formula  system  method  remark  result
non-crystalline Ga2O3  O atom (bonded to 3 Ga; 2.32 Å from the defect) at an O vacancy with one H 2.4 Å away (charge -1; as H on metal; the missing O was bonded to 4 Ga; the metals nearest to the vacant site are Ga at 1.2 Å, Ga at 1.5 Å, Ga at 3.2 Å, Ga at 3.4 Å and Ga at 3.4 Å)  r²SCAN  not checked against measurements; a learned potential made the glass; metals trap two of the electrons; without the cell's charged background, about 0.2 eV higher per unit of positive charge; with the core hole its sign may differ  O 1s BE shift (initial state only) vs. mean O BE of the defect-free film 0.14 eV; initial-state contribution to the O 1s binding energy shift, referenced to the same atom with no defect present -0.17 eV
amorphous In-Ga-Zn oxide (In:Ga:Zn = 1:2:1)  O atom (bonded to 2 In and 2 Ga; 3.53 Å from the defect) at an O vacancy (charge 0; the missing O was bonded to 1 In and 3 Ga; nearest metals Ga at 1.4 Å, In at 2.0 Å, Ga at 2.3 Å, Ga at 2.6 Å and Ga at 3.5 Å)  r²SCAN  not checked against measurements; a learned potential made the glass; with the core hole its sign may differ  O 1s BE shift (initial state only) vs. mean O BE of the defect-free film -0.41 eV; initial-state contribution to the O 1s binding energy shift, referenced to the same atom with no defect present 0.01 eV
amorphous phase of In-Ga-Zn-O with 1:1:2 cation stoichiometry  O atom (bonded to 2 Ga and 1 Zn; 3.10 Å from the defect) at an O vacancy (charge +2; the missing O was bonded to 4 Zn; nearest metals Zn at 2.2 Å, Zn at 2.5 Å, Zn at 2.6 Å, Ga at 3.3 Å and Ga at 3.6 Å)  r²SCAN  not checked against measurements; a learned potential made the glass; without the cell's charged background, about 0.2 eV higher per unit of positive charge; with the core hole its sign may differ  O 1s BE shift (initial state only) vs. mean O BE of the defect-free film 0.76 eV; initial-state contribution to the O 1s binding energy shift, referenced to the same atom with no defect present 0.23 eV
amorphous Ga-Zn oxide (Ga:Zn = 1:1)  O atom (bonded to 1 Ga and 3 Zn; 2.75 Å from the defect) at an O vacancy (charge +2; the missing O was bonded to 2 Ga and 1 Zn; nearest metals Zn at 1.6 Å, Ga at 2.2 Å, Ga at 2.6 Å, Zn at 3.2 Å and Ga at 3.3 Å)  r²SCAN  not checked against measurements; a learned potential made the glass; includes a lasting rearrangement of the glass; without the cell's charged background, about 0.2 eV higher per unit of positive charge; with the core hole its sign may differ  O 1s BE shift (initial state only) vs. mean O BE of the defect-free film 0.07 eV; initial-state contribution to the O 1s binding energy shift, referenced to the same atom with no defect present 0.26 eV
amorphous In-Ga-O with In:Ga = 1:5  O atom (bonded to 3 Ga; 2.68 Å from the defect) at an O vacancy with one H 2.9 Å away (charge -1; as H on metal; the missing O was bonded to 4 Ga; the metals nearest to the vacant site are Ga at 1.4 Å, Ga at 1.5 Å, Ga at 2.4 Å, Ga at 3.5 Å and Ga at 3.8 Å)  r²SCAN  not checked against measurements; a learned potential made the glass; metals trap two of the electrons, and in HSE06 such forms are almost never as stable as charge +1; without the cell's charged background, about 0.2 eV higher per unit of positive charge; with the core hole its sign may differ  O 1s BE shift (initial state only) vs. mean O BE of the defect-free film 0.17 eV; initial-state contribution to the O 1s binding energy shift, referenced to the same atom with no defect present 0.05 eV
amorphous In-Zn-O with In:Zn = 5:1  O atom (bonded to 4 In; 3.99 Å from the defect) at interstitial H (charge +1; as a hydroxyl; nearest metals In at 2.6 Å, In at 2.7 Å, In at 2.7 Å, In at 2.8 Å and In at 2.8 Å)  r²SCAN  not checked against measurements; a learned potential made the glass; without the cell's charged background, about 0.2 eV higher per unit of positive charge; with the core hole its sign may differ  O 1s BE shift (initial state only) vs. mean O BE of the defect-free film -0.19 eV; initial-state contribution to the O 1s binding energy shift, referenced to the same atom with no defect present -0.03 eV
amorphous InGaZnO4 (cooled at 3 K/ps)  O atom (bonded to 1 In, 1 Ga and 2 Zn; 3.13 Å from the defect) at an O vacancy (charge 0; the missing O was bonded to 2 In and 1 Ga; nearest metals In at 1.4 Å, In at 2.3 Å, Ga at 2.4 Å, In at 3.1 Å and Zn at 3.2 Å)  r²SCAN  not checked against measurements; a learned potential made the glass; with the core hole its sign may differ  O 1s BE shift (initial state only) vs. mean O BE of the defect-free film -0.03 eV; initial-state contribution to the O 1s binding energy shift, referenced to the same atom with no defect present 0.09 eV
amorphous phase of In-Ga-Zn-O with 2:1:1 cation stoichiometry  O atom (bonded to 2 In and 2 Zn; 3.07 Å from the defect) at an O vacancy holding one H (charge +1; as H on metal; the missing O was bonded to 3 In and 1 Zn; nearest metals In at 2.0 Å, Zn at 2.0 Å, In at 2.3 Å, In at 2.4 Å and Ga at 3.2 Å)  r²SCAN  not checked against measurements; a learned potential made the glass; without the cell's charged background, about 0.2 eV higher per unit of positive charge; with the core hole its sign may differ  O 1s BE shift (initial state only) vs. mean O BE of the defect-free film -0.38 eV; initial-state contribution to the O 1s binding energy shift, referenced to the same atom with no defect present 0.08 eV
amorphous Ga-Zn-O with Ga:Zn = 5:1  O atom (bonded to 2 Ga and 1 Zn; 3.44 Å from the defect) at interstitial H (charge -1; as a hydroxyl; nearest metals Zn at 2.5 Å, Ga at 2.5 Å, Ga at 2.6 Å, Ga at 2.6 Å and Ga at 2.8 Å)  r²SCAN  not checked against measurements; a learned potential made the glass; metals trap two of the electrons; without the cell's charged background, about 0.2 eV higher per unit of positive charge; with the core hole its sign may differ  O 1s BE shift (initial state only) vs. mean O BE of the defect-free film -0.46 eV; initial-state contribution to the O 1s binding energy shift, referenced to the same atom with no defect present 0.05 eV
amorphous In-Zn-O with In:Zn = 1:5  O atom (bonded to 5 Zn; to 4 Zn without the defect; 3.37 Å from the defect) at interstitial H (charge -1; as a hydroxyl; nearest metals Zn at 2.0 Å, Zn at 2.3 Å, Zn at 2.5 Å, Zn at 2.5 Å and Zn at 2.8 Å)  r²SCAN  not checked against measurements; a learned potential made the glass; it may ionize in a larger cell; metals trap two of the electrons, and in HSE06 such forms are almost never as stable as charge +1; without the cell's charged background, about 0.2 eV higher per unit of positive charge; with the core hole its sign may differ  O 1s BE shift (initial state only) vs. mean O BE of the defect-free film 0.34 eV; initial-state contribution to the O 1s binding energy shift, referenced to the same atom with no defect present 0.47 eV
amorphous In-Ga oxide (In:Ga = 1:2)  O atom (bonded to 1 In and 2 Ga; 2.33 Å from the defect) at interstitial H (charge -1; as H on metal; nearest metals Ga at 1.7 Å, In at 1.9 Å, In at 2.4 Å, Ga at 2.9 Å and Ga at 3.4 Å)  r²SCAN  not checked against measurements; a learned potential made the glass; usually not the lowest form at this charge; without the cell's charged background, about 0.2 eV higher per unit of positive charge; with the core hole its sign may differ  O 1s BE shift (initial state only) vs. mean O BE of the defect-free film -0.13 eV; initial-state contribution to the O 1s binding energy shift, referenced to the same atom with no defect present -0.60 eV
amorphous In-Ga-Zn oxide (In:Ga:Zn = 3:2:1)  O atom (bonded to 3 In and 1 Zn; 2.54 Å from the defect) at an O vacancy holding one H (charge -1; as H on metal; the missing O was bonded to 2 In and 1 Ga; nearest metals Ga at 1.7 Å, In at 1.8 Å, In at 2.2 Å, Ga at 3.1 Å and Ga at 3.4 Å)  r²SCAN  not checked against measurements; a learned potential made the glass; it may ionize in a larger cell; metals trap two of the electrons, and in HSE06 such forms are almost never as stable as charge +1; without the cell's charged background, about 0.2 eV higher per unit of positive charge; with the core hole its sign may differ  O 1s BE shift (initial state only) vs. mean O BE of the defect-free film -0.31 eV; initial-state contribution to the O 1s binding energy shift, referenced to the same atom with no defect present -0.06 eV
amorphous In-Ga-Zn oxide (In:Ga:Zn = 1:4:1)  O atom (bonded to 2 In and 1 Ga; to 2 In and 2 Ga without the defect; 2.84 Å from the defect) at interstitial H (charge -1; as H on metal; nearest metals Ga at 1.8 Å, In at 1.9 Å, Ga at 2.2 Å, Ga at 3.2 Å and Ga at 3.3 Å)  r²SCAN  not checked against measurements; a learned potential made the glass; usually not the lowest form at this charge; includes a lasting rearrangement of the glass; without the cell's charged background, about 0.2 eV higher per unit of positive charge; with the core hole its sign may differ  O 1s BE shift (initial state only) vs. mean O BE of the defect-free film -0.40 eV; initial-state contribution to the O 1s binding energy shift, referenced to the same atom with no defect present -0.22 eV
amorphous In-Ga-O with In:Ga = 1:1  O atom (bonded to 2 In and 2 Ga; 3.00 Å from the defect) at interstitial H (charge -1; as a hydroxyl; nearest metals In at 2.4 Å, Ga at 2.6 Å, In at 2.8 Å, Ga at 3.1 Å and Ga at 3.3 Å)  r²SCAN  not checked against measurements; a learned potential made the glass; metals trap two of the electrons, and in HSE06 such forms are almost never as stable as charge +1; without the cell's charged background, about 0.2 eV higher per unit of positive charge; with the core hole its sign may differ  O 1s BE shift (initial state only) vs. mean O BE of the defect-free film -0.26 eV; initial-state contribution to the O 1s binding energy shift, referenced to the same atom with no defect present 0.13 eV
amorphous In-Ga-Zn oxide (In:Ga:Zn = 2:1:3)  O atom (bonded to 2 In and 1 Ga; to 2 In, 1 Ga and 1 Zn without the defect; 2.80 Å from the defect) at interstitial H (charge -1; as a hydroxyl; nearest metals Zn at 2.5 Å, Ga at 2.7 Å, Zn at 2.7 Å, In at 2.9 Å and In at 2.9 Å)  r²SCAN  not checked against measurements; a learned potential made the glass; it may ionize in a larger cell; metals trap two of the electrons, and in HSE06 such forms are almost never as stable as charge +1; includes a lasting rearrangement of the glass; without the cell's charged background, about 0.2 eV higher per unit of positive charge; with the core hole its sign may differ  O 1s BE shift (initial state only) vs. mean O BE of the defect-free film -0.15 eV; initial-state contribution to the O 1s binding energy shift, referenced to the same atom with no defect present -0.84 eV
amorphous Ga-Zn oxide (Ga:Zn = 1:5)  O atom (neighbours Zn at 1.96 Å (which has 4 O), Zn at 1.97 Å (4 O), Zn at 2.04 Å (4 O), Zn at 2.05 Å (4 O)), defect-free, quenched sample 6  r²SCAN  not checked against measurements; a learned potential made the glass  O 1s BE shift (initial state only) vs. mean O BE of the defect-free film 0.54 eV